Ag1 Sn3(001) surface in Pmmm
functional: r2SCAN
surface energy: 0.30 J/m²

Ge5 Nb19(11-5) surface in P2/m
functional: r2SCAN
surface energy: 2.17 J/m²